compound & space group & case & experimental value & theory & remark & E_form [eV per atom] \\
\hline
WMoSe2Te2 & #156 & - & - & DFT-PBEsol & doubtful: it includes the strain energy of another functional's geometry & -0.37 \\
Al2ScInN4 & #10 & - & - & DFT (LDA) & - & -1.32 \\
Mg2Cu3Ag & #166 & - & - & DFT-PBE & - & -0.09 \\
WMo & #74 & started as Imma & - & DFT (LDA) & doubtful: it includes the strain energy of another functional's geometry & 0.00 \\
ZnSe & - & - & formation enthalpy -163 kJ/mol, or -0.846 eV/atom & DFT-r2SCAN & doubtful: it includes the strain energy of another functional's geometry & -0.85 \\
KAg3O2 & #164 & - & - & LAK & doubtful: it includes the strain energy of another functional's geometry & -0.51 \\
Ta6NbC7 & #71 & - & - & DFT-PBEsol & - & -0.68 \\
HfSnO4 & Pmmn & - & - & MACE-MPA-0 (machine-learned potential) & - & -2.66 \\
Pb3ZrPtO7 & I4mm & - & - & DFT-PBE & doubtful: it includes the strain energy of another functional's geometry & -1.39 \\
Ta2ReMoP4 & #156 & - & - & DFT-r2SCAN & - & -0.69 \\
YCl3 & P63/m & - & YCl3 (CrCl3 type, C2/m): formation enthalpy -232.7 kcal/mol (298 K) & DFT-PBEsol & - & -2.35 \\
Na2MgSiO4 & #20 & - & - & DFT (LDA) & doubtful: it includes the strain energy of another functional's geometry & -2.81 \\